Simulation summary

Calculations on a free-standing HfO2 slab (parent phase: cubic Fm-3m, orientation: (100), cation layers: 6) (H2O uptake: 2 per 25 Å² per face) with r²SCAN+rVV10 (remark: not checked against measurements; the film left that phase as it relaxed, and what it became depends on the search; sensitive to the arrangement of H) yield a ⟨q_Bader⟩ of cations in cation layer 1 (numbered from the higher-E_vac side) of 2.67 e, a ⟨q_Bader⟩ of cations in cation layer 2 (numbered from the higher-E_vac side) of 2.66 e, a ⟨q_Bader⟩ of cations in cation layer 3 (numbered from the higher-E_vac side) of 2.66 e, a ⟨q_Bader⟩ of cations in cation layer 4 (numbered from the higher-E_vac side) of 2.66 e, a ⟨q_Bader⟩ of cations in cation layer 5 (numbered from the higher-E_vac side) of 2.66 e and a ⟨q_Bader⟩ of cations in cation layer 6 (numbered from the higher-E_vac side) of 2.65 e. Calculations on the 6-cation-layer free-standing (001) slab of α-PbO2-structured GeO2 (Pbcn) (indexed with a = 4.3 Å, b = 5.3 Å, c = 4.8 Å, (2×1) slab, each surface with 2 adsorbed HF per 46 Å²) with r²SCAN+rVV10 (remark: not checked against measurements) yield a mean QTAIM charge of the cations in cation plane 1 from the surface (top and bottom averaged) of 2.54 e, a mean QTAIM charge of the cations in cation plane 2 from the surface (top and bottom averaged) of 2.58 e and a mean QTAIM charge of the cations in cation plane 3 from the surface (top and bottom averaged) of 2.58 e.